DFT results

| compound | system | method | remark | result |
|---|---|---|---|---|
| Si(111) with one H on each top Si atom | etch step (*Si)SiH2Cl + H(g) → *Si• + SiH3Cl(g) (H• breaking the last Si-Si back bond), surface area of 1.15 nm² per cell | r2SCAN+rVV10 | not checked against measurements | adsorption energy before reaction (negative if bound) -0.05 eV; reaction energy (from the separated reactants to the separated products) -0.96 eV; reaction energy (from the separated reactants to the adsorbed products, before desorption) -1.20 eV; desorption energy of the gaseous product 0.24 eV |
| amorphous SiO2 with a surface OH concentration of 4.1 × 10¹⁴ cm⁻² | etch step (*O)3SiF + H2(g) → (*O)2SiHF + *OH (H2 breaking the Si-O back bond), Si site with initial bond lengths Si-F 1.58 Å and Si-O 1.60, 1.61, 1.63 Å, breaking the 1.63 Å bond, 1.45 nm² cell | rev-vdW-DF2//r2SCAN+rVV10 | not checked against measurements; one patch of a glass that a learned potential made; one site of one small amorphous model; the reference surface relaxed to a lower form; the surface is metastable, as it has a lower form | adsorption energy before reaction (negative if bound) -0.07 eV; reaction energy (from the separated reactants to the product) 0.10 eV |